Task: estimate the r2SCAN+rVV10 result for NbV4Co in F-43m.
Answer: density of states within about 0.2 eV of the Fermi level 0.786 states/eV per atom, spin polarisation near the Fermi level 15.83 % and largest spin moment on one atom 1.948 μB

Task: estimate the r²SCAN result for cobalt monoboride in Pnma.
Answer: density of states within about 0.2 eV of the Fermi level 0.193 states/eV per atom, shear modulus (Hill average) 163.6 GPa, Young's modulus (Hill average) 420.4 GPa, Poisson's ratio (Hill average) 0.285, longitudinal speed of sound in a polycrystal 8.424 km/s and transverse speed of sound in a polycrystal 4.620 km/s

Task: estimate the HSE result for MgRh4CoGa2 in P4/mmm (+3.6% shear strain between [001] and [110]).
Answer: density of states within about 0.2 eV of the Fermi level 0.289 states/eV per atom, spin polarisation near the Fermi level -13.21 % and largest spin moment on one atom 2.475 μB

Task: estimate the GGA-PBEsol result for Ti2NbN3 in Immm (biaxial ε_∥ = -3%, (010) plane).
Answer: density of states within about 0.2 eV of the Fermi level 0.406 states/eV per atom, energy relative to the unstrained cell 47.51 meV/atom and mean in-plane stress, positive in tension -27.61 GPa

Task: estimate the MS2 result for Fe3Ni5 in P4/mmm (at a pressure of 9 GPa).
Answer: density of states within about 0.2 eV of the Fermi level 0.571 states/eV per atom, spin polarisation near the Fermi level -49.16 % and largest spin moment on one atom 2.753 μB

Q: What does r²SCAN give for FeMnNi3 in Cmcm (at 7.5 GPa)?
A: The density of states within about 0.2 eV of the Fermi level is 0.497 states/eV per atom, the spin polarisation near the Fermi level is -42.56 % and the largest spin moment on one atom is 3.662 μB.

Q: What does HSE give for CoAl3 in P6_3/mmc (uniaxial [0001] strain of +0.75%)?
A: The density of states within about 0.2 eV of the Fermi level is 0.141 states/eV per atom, the energy relative to the unstrained cell is 0.706 meV/atom and the uniaxial stress, positive in tension is 2.220 GPa.

Task: estimate the r²SCAN result for ErV2 in P6/mmm (remark: doubtful).
Answer: density of states within about 0.2 eV of the Fermi level 1.049 states/eV per atom

Task: estimate the GGA-PBEsol result for α-titanium in P6_3/mmc (biaxial ε_∥ = +0.5%, (11-20) plane).
Answer: density of states within about 0.2 eV of the Fermi level 1.145 states/eV per atom, mean Fermi velocity 2.534 10⁵ m/s, energy relative to the unstrained cell 0.295 meV/atom and mean in-plane stress, positive in tension 0.935 GPa

Q: What does GGA-PBEsol give for AuCoIn2 in P3m1?
A: The density of states within about 0.2 eV of the Fermi level is 0.863 states/eV per atom, the spin polarisation near the Fermi level is -61.99 % and the largest spin moment on one atom is 1.339 μB.

Task: estimate the r²SCAN result for TiFe2In in P4/mmm (remark: doubtful).
Answer: density of states within about 0.2 eV of the Fermi level 0.714 states/eV per atom, mean Fermi velocity 2.778 10⁵ m/s, spin polarisation near the Fermi level -30.53 %, shear modulus (Hill average) 59.46 GPa, Young's modulus (Hill average) 149.9 GPa and elastic constant C11 148.4 GPa

Q: What does SCAN+rVV10 give for Nb2V3Fe in R-3m (+1.6% biaxial strain in the (0001) plane)?
A: The density of states within about 0.2 eV of the Fermi level is 0.816 states/eV per atom.

Task: estimate the GGA-PBEsol result for Mo3Pt5 in Pmm2 (uniaxial [100] strain of +1.2%).
Answer: density of states within about 0.2 eV of the Fermi level 0.883 states/eV per atom, energy relative to the unstrained cell 1.627 meV/atom and uniaxial stress, positive in tension 2.920 GPa

Q: What does HSE give for Cu3AsS2Se2 in Fmm2 (+2.4% biaxial strain in the (100) plane)?
A: The density of states within about 0.2 eV of the Fermi level is 0.029 states/eV per atom.

Q: What does optB88-vdW+SOC give for Cr2Ru3Al in P4/mmm?
A: The density of states within about 0.2 eV of the Fermi level is 0.936 states/eV per atom, the largest spin moment on one atom is 1.450 μB and the largest orbital moment on one atom, in size is 0.022 μB.

Q: What does r²SCAN give for U2Hf in P6/mmm?
A: The density of states within about 0.2 eV of the Fermi level is 1.567 states/eV per atom and the mean Fermi velocity is 2.277 10⁵ m/s.